Q: What does r2SCAN ΔSCF on r2SCAN+rVV10 geometries give for an O atom (in C5H8InO3; bonded to H and In, and to In of the surface; donating an H bond to O) of the adsorbed product of the step O-In(acac)2* + H2O → O-In(OH)(acac)* + Hacac (earlier: In(acac)3 binds at O-H and loses acac as Hacac) on amorphous InGaZnO4 with 6.9 OH per nm² (coverage 0.86 per nm²) (remark: not checked against measurements; one small patch, and a learned potential made the glass; the surface is metastable, as it has a lower form; the product may have lower forms)?
A: The O 1s binding energy shift relative to O bonded to 2 H in gas-phase H2O is -4.37 eV, the initial-state contribution to the O 1s core-level shift relative to O bonded to 2 H in gas-phase H2O is -0.95 eV and the final-state relaxation contribution to the O 1s chemical shift from oxygen bonded to 2 hydrogen atoms in the free H2O molecule is -3.42 eV.

Q: What does LAK ΔSCF on r2SCAN geometries give for an O atom (neighbours Ga at 1.84 Å (which has 4 O), Ga at 1.88 Å (4 O), Ga at 1.92 Å (5 O); 1.85 Å from the defect) at an O vacancy (charge +2; the missing O was bonded to 2 Ga and 1 Zn; nearest metals Ga at 1.9 Å, Ga at 2.2 Å, Zn at 2.5 Å, Ga at 3.4 Å and Ga at 3.5 Å) in amorphous Ga-Zn oxide (Ga:Zn = 2:1) (remark: not checked against measurements; a learned potential made the glass; without the cell's charged background, about 0.2 eV higher per unit of positive charge)?
A: The O 1s binding energy relative to the average for oxygen in the defect-free film is 1.29 eV.

Q: What does PBEsol ΔSCF on r2SCAN geometries give for a complex of a calcium-for-zirconium substitution and a titanium-for-zirconium substitution in monoclinic ZrO2 (space group P2_1/c) (charge -2, atom: O with 1 Ti at 1.79 Å, 1 Zr at 2.16 Å and 1 Ca at 2.31 Å, 1.8 Å from the defect) (remark: such values missed their lab check)?
A: The oxygen 1s core-electron binding energy minus its value at the same site in the defect-free lattice is -0.41 eV and the O 1s core-level binding energy shift relative to the average over O sites in the perfect crystal is -0.63 eV.

Q: What does r2SCAN ΔSCF on HSE06 geometries give for an O atom (bonded to 4 Zr at 2.11 to 2.50 Å; 2.1 Å from the defect's centre; 4.4 Å into the amorphous ZrO2 from the interface) at an O vacancy (charge +2; 5.5 Å into the amorphous ZrO2 from the interface) in a stack of amorphous ZrO2 on amorphous Al2O3 (remark: atoms' shifts narrowly missed their lab check; one small model of the interface; includes a wider rearrangement of the stack)?
A: The O 1s XPS peak shift toward higher binding energy from the average position inside the amorphous ZrO2 before the defect is introduced is 0.64 eV.

Task: estimate the r2SCAN ΔSCF on r2SCAN+rVV10 geometries result for an O atom (bonded to C, and to Al of the surface; O-C 1.33 Å, O-surface Al 1.77 Å; one of 2 alike) of intact adsorbed Mo(CO)6 on bare AlN(10-10) (coverage 1.08 per nm²) (remark: not checked against measurements; a bond of the surface opens).
Answer: shift in O 1s binding energy from O bonded to C in gaseous hexacarbonylmolybdenum -3.80 eV, initial-state part of the O 1s shift (relative to O bonded to C in gaseous hexacarbonylmolybdenum) -2.72 eV and final-state (screening) part of the O 1s shift (relative to O bonded to C in gaseous hexacarbonylmolybdenum) -1.08 eV

Q: What does r2SCAN ΔSCF give for a complex of an yttrium-for-hafnium substitution and copper in an interstitial position in monoclinic HfO2 (space group P2_1/c) (charge 0, atom: O with 1 Cu at 1.96 Å, 2 Hf at 2.11 to 2.12 Å and 1 Y at 2.32 Å, 2.0 Å from the defect) (remark: such values missed their lab check)?
A: The oxygen 1s core-electron binding energy minus its value at the same site in the defect-free lattice is 0.12 eV, the O 1s core-level binding energy shift relative to the average over O sites in the perfect crystal is -0.12 eV, the initial-state component of the oxygen 1s XPS chemical shift, referenced to the same crystallographic site in the defect-free host is 0.30 eV and the final-state contribution to the O 1s core-level shift relative to the same site in the perfect crystal is -0.18 eV.

Task: estimate the PBEsol ΔSCF on r2SCAN geometries result for an O atom (bonded to 3 Hf at 2.00 to 2.14 Å; 2.7 Å from the defect's centre; 4.3 Å into the monoclinic HfO2(001) from the electrode's outer plane) at Mg on Hf's site (2.9 Å into the monoclinic HfO2(001) from the electrode's outer plane) in a stack of (001)-oriented monoclinic HfO2 between (001)-oriented Ti3AlC electrodes (remark: atoms' shifts narrowly missed their lab check; one small model of the interface; the stack's own moments are left out).
Answer: XPS binding-energy shift of O 1s from the same atom's defect-free value -0.57 eV, initial-state contribution to the O 1s core-level shift relative to the same atom without the defect -0.65 eV and screening part of the defect-induced O 1s core-level shift (same atom, with vs. without the defect) 0.08 eV

Task: estimate the r2SCAN ΔSCF on HSE06 geometries result for an O atom (bonded to 3 Al at 1.73 to 1.94 Å; 2.5 Å from the defect's centre; 5.1 Å into the amorphous Al2O3 from the interface) at an O vacancy (charge +2; 5.1 Å into the amorphous Al2O3 from the interface) in a stack of all-amorphous Al2O3-on-InGaZnO4 stack (remark: atoms' shifts narrowly missed their lab check; one small model of the interface; includes a wider rearrangement of the stack).
Answer: O 1s XPS peak shift toward higher binding energy from the average position inside the amorphous Al2O3 before the defect is introduced 0.35 eV

Task: estimate the PBEsol ΔSCF on HSE06 geometries result for an O atom (bonded to 3 Al at 1.73 to 1.86 Å; 2.4 Å from the defect's centre; 3.4 Å into the amorphous Al2O3 from the interface at the N face (000-1) of GaN) at interstitial H (charge -1; 5.2 Å into the amorphous Al2O3 from the interface at the Ga face (0001) of GaN) in a stack of Al2O3/GaN(0001) interface (remark: atoms' shifts narrowly missed their lab check; one small model of the interface; the glass has partly ordered; atoms move off their sites).
Answer: O 1s XPS peak shift toward higher binding energy from the average position inside the amorphous Al2O3 before the defect is introduced -1.73 eV, O 1s initial-state shift with respect to the average binding energy in the interior of the amorphous Al2O3 without the defect -1.71 eV and O 1s CLS, screening part (ref. mean line inside defect-free a-Al2O3) -0.02 eV

Task: estimate the PBEsol ΔSCF on HSE06 geometries result for an O atom (bonded to 1 Si at 1.66 Å, 1 Al at 1.84 Å and 1 Zr at 2.24 Å; bonded to the added Al; 0.1 Å into the orthorhombic Hf0.5Zr0.5O2 from the interface) at an O vacancy with 2 Al in place of Zr and Hf beside it (charge 0; 1.2 Å into the orthorhombic Hf0.5Zr0.5O2 from the interface) in a stack of o-Hf0.5Zr0.5O2(100) on a-SiO2 (remark: atoms' shifts narrowly missed their lab check; one small model of the interface; the alloy is an ordered stand-in).
Answer: XPS binding-energy shift of O 1s from the same atom's defect-free value 0.50 eV, initial-state contribution to the O 1s core-level shift relative to the same atom without the defect 0.27 eV and screening part of the defect-induced O 1s core-level shift (same atom, with vs. without the defect) 0.23 eV

Q: What does RPBE ΔSCF on r2SCAN+rVV10 geometries give for an O atom (in H2O; bonded to 2 H, and to Al of the surface) of reacted H2O2 (split into H2O (on Al) and O (on Al)) on bare Al(111) (coverage 0.91 per nm²) (remark: not checked against measurements; other products may be lower)?
A: The O 1s CLS (ref. O bonded to H and O in gaseous H2O2, work function of the adsorbate-free surface added) is -2.36 eV.

Task: estimate the r2SCAN ΔSCF on r2SCAN+rVV10 geometries result for an O atom (bonded to Si and Ti of the surface) of reacted SO2 (split into 2 × O (on Si and Ti) and S (on Si and Ti)) on clean (001) face of TiSi2 in the C54 structure (surface coverage 0.64 nm⁻²) (remark: not checked against measurements; the thin slab distorts; the surface is metastable, as it has a lower form; other products may be lower).
Answer: O 1s BE shift (after adding the work function of the surface without adsorbates, reference: O attached to S in SO2 vapor) -6.21 eV, O 1s BE shift, initial-state part (adsorbate-free surface WF added, reference: O bonded to S in gas-phase SO2) -2.17 eV and electronic relaxation part of the work-function-corrected oxygen 1s XPS shift vs. O attached to S in SO2 vapour (Φ of the adsorbate-free surface added) -4.04 eV